Calculated properties

yttrium scandium indium nitride (Y2Sc4InN7) (space group R3m) was studied in DFT (PBE), where its lattice constant a equals 3.305 Å, its unit-cell edge length c equals 56.16 Å, its density equals 5.350 g/cm³ and its average nearest-neighbor distance ⟨dNN⟩ equals 2.316 Å.

In8N7As (space group Cm) (-1% (100) biaxial strain) was studied in DFT (PBE), where its lattice constant a equals 25.01 Å, its lattice parameter b equals 3.592 Å, its unit-cell edge length c equals 6.339 Å, its density equals 6.577 g/cm³, its average nearest-neighbor distance ⟨dNN⟩ equals 2.206 Å and its shortest As nearest-neighbour distance equals 2.517 Å.

Within DFT (PBE), titanium niobium tantalum oxide (TiNb2TaO8) (space group Pm) (+1.2% (010) biaxial strain) is found to have a lattice constant a of 4.920 Å, a lattice parameter b of 2.946 Å, a unit-cell edge length c of 9.862 Å, a density of 6.305 g/cm³, an average nearest-neighbor distance ⟨dNN⟩ of 1.991 Å and a shortest O nearest-neighbour distance of 1.931 Å.

Co5Ge2Si3 (space group P4/mmm) was studied in DFT (PBEsol), where its lattice constant a equals 2.750 Å, its unit-cell edge length c equals 14.61 Å, its density equals 7.879 g/cm³ and its average nearest-neighbor distance ⟨dNN⟩ equals 2.396 Å.

Within DFT (PBEsol), copper indium gallium selenide (Cu2InGaSe4) (space group I-4) (+3% strain applied along the [001] axis) is found to have a lattice constant a of 5.609 Å, a unit-cell edge length c of 11.72 Å, a density of 5.653 g/cm³, an average nearest-neighbor distance ⟨dNN⟩ of 2.434 Å, a shortest In nearest-neighbour distance of 2.611 Å and a longest In bond length in the first coordination shell of 2.611 Å.

Within DFT (PBEsol), VZrCN (space group P4/mmm) (remark: doubtful) is found to have a lattice constant a of 3.148 Å, a unit-cell edge length c of 4.310 Å, a density of 6.539 g/cm³ and an average nearest-neighbor distance ⟨dNN⟩ of 2.155 Å.

Within DFT (r2SCAN), intermetallic LiMgGa2 (space group P2/m) (remark: doubtful) is found to have a lattice constant a of 4.908 Å, a lattice parameter b of 6.006 Å and a ⟨d⟩ from the Mg site to its 12 NNs of 2.944 Å.

NbMo5N6 (space group C2/m) (-3% uniaxial strain along [001]) was studied in DFT (r2SCAN), where its lattice constant a equals 12.44 Å, its lattice parameter b equals 2.896 Å, its unit-cell edge length c equals 7.335 Å, its density equals 9.102 g/cm³, its average nearest-neighbor distance ⟨dNN⟩ equals 2.134 Å and its shortest Mo nearest-neighbour distance equals 2.110 Å.

scandium indium nitride (ScInN2) (space group P4/mmm) (+1% strain applied along the [001] axis) was studied in DFT (PBEsol), where its lattice constant a equals 3.205 Å, its unit-cell edge length c equals 4.646 Å, its density equals 6.533 g/cm³, its average nearest-neighbor distance ⟨dNN⟩ equals 2.266 Å, its shortest Sc nearest-neighbour distance equals 2.266 Å and its longest Sc bond length in the first coordination shell equals 2.323 Å.

Within DFT (r2SCAN), Ge3Sb2S3Te3 (space group Cm) is found to have a lattice constant a of 13.03 Å, a lattice parameter b of 5.889 Å, a unit-cell edge length c of 8.901 Å, a density of 4.990 g/cm³, an average nearest-neighbor distance ⟨dNN⟩ of 2.557 Å and a lattice angle β of the conventional cell of 113.6 °.

Within PBE+U, strontium lead vanadium oxide (SrPbV2O6) (space group Amm2) is found to have a lattice constant a of 3.828 Å, a lattice parameter b of 7.606 Å and a unit-cell edge length c of 9.611 Å.

Within DFT (PBE), LuSiGeNbO8 (space group I-4m2) (under an applied pressure of 4 GPa) is found to have a lattice constant a of 6.689 Å, a unit-cell edge length c of 6.096 Å, a density of 6.047 g/cm³, an average nearest-neighbor distance ⟨dNN⟩ of 1.766 Å, a shortest Si nearest-neighbour distance of 1.635 Å and a longest Si bond length in the first coordination shell of 1.635 Å.

Within DFT (r2SCAN), Sr2CuCl4I2 (space group I4/mmm) (under an applied pressure of 1.5 GPa) (remark: doubtful) is found to have a lattice constant a of 7.326 Å, a unit-cell edge length c of 10.13 Å, a density of 3.876 g/cm³, a shortest Cl nearest-neighbour distance of 2.237 Å, a longest Cl bond length in the first coordination shell of 2.237 Å and a volume change of -8.738 %.

Within PBE+D3(BJ), Ga6TeS2Se3 (space group P321) (-2.4% (0001) biaxial strain) is found to have a lattice constant a of 6.367 Å, a unit-cell edge length c of 16.27 Å, a density of 4.925 g/cm³, an average nearest-neighbor distance ⟨dNN⟩ of 2.423 Å, a shortest Ga nearest-neighbour distance of 2.349 Å and a longest Ga bond length in the first coordination shell of 2.630 Å.

Within DFT (PBEsol), cesium lead cadmium chloride (Cs2PbCdCl6) (space group P4/mmm) is found to have a lattice constant a of 5.474 Å, a unit-cell edge length c of 10.69 Å, a density of 4.138 g/cm³, an average nearest-neighbor distance ⟨dNN⟩ of 2.859 Å, a shortest Cl nearest-neighbour distance of 2.507 Å and a longest Cl bond length in the first coordination shell of 2.737 Å.

alpha-PbO2-type germanium(IV) oxide was studied in DFT (PBEsol), where its lattice constant a equals 4.328 Å, its lattice parameter b equals 5.348 Å, its unit-cell edge length c equals 4.792 Å, its density equals 6.266 g/cm³ and its average nearest-neighbor distance ⟨dNN⟩ equals 1.876 Å. Measurements on GeO2 (amorphous, vitreous) find a density of 3.637 g/cm³ (298 K).

Hf3Nb3C4 (space group P3m1) was studied in DFT (r2SCAN), where its lattice constant a equals 3.232 Å, its unit-cell edge length c equals 15.75 Å, its density equals 10.05 g/cm³, its average nearest-neighbor distance ⟨dNN⟩ equals 2.203 Å, its shortest C nearest-neighbour distance equals 2.146 Å and its longest C bond length in the first coordination shell equals 2.338 Å.

Within DFT (PBE), intermetallic TiMo (space group Cmmm) is found to have a lattice constant a of 3.176 Å, a lattice parameter b of 4.674 Å, a unit-cell edge length c of 4.300 Å, a density of 7.483 g/cm³, an average nearest-neighbor distance ⟨dNN⟩ of 2.673 Å and a minimum Mo–neighbor distance d_min of 2.673 Å.

Within DFT (PBE), Zr6RhCo6In16 (space group Fm-3m) is found to have a lattice constant a of 13.08 Å.

Within DFT (PBE), Ni5Pd3 (space group I4/mmm) is found to have a lattice constant a of 5.300 Å, a unit-cell edge length c of 7.254 Å, a density of 9.986 g/cm³ and an average nearest-neighbor distance ⟨dNN⟩ of 2.608 Å.

Within PBE+U, barium strontium nickel fluoride (Ba3SrNi4F16) (space group Cm) is found to have a lattice constant a of 18.72 Å, a lattice parameter b of 4.144 Å, a unit-cell edge length c of 11.66 Å and a lattice angle β of the conventional cell of 127.9 °.

Within DFT (PBEsol), GaAl2PAs2 (space group P3m1) is found to have a lattice constant a of 3.964 Å, a unit-cell edge length c of 9.698 Å, a density of 3.832 g/cm³, an average nearest-neighbor distance ⟨dNN⟩ of 2.411 Å, a shortest Ga nearest-neighbour distance of 2.438 Å and a longest Ga bond length in the first coordination shell of 2.448 Å.

Within PBE+U, cobalt thallium oxide (CoTl2O4) (space group Cmcm) is found to have a lattice constant a of 6.072 Å, a lattice parameter b of 9.777 Å and a unit-cell edge length c of 6.933 Å.

Within DFT (PBEsol), Mg3Cd4SeTe6 (space group Cm) is found to have a lattice constant a of 15.02 Å, a lattice parameter b of 4.541 Å, a unit-cell edge length c of 13.56 Å, a density of 4.933 g/cm³, an average nearest-neighbor distance ⟨dNN⟩ of 2.739 Å and a lattice angle β of the conventional cell of 95.69 °.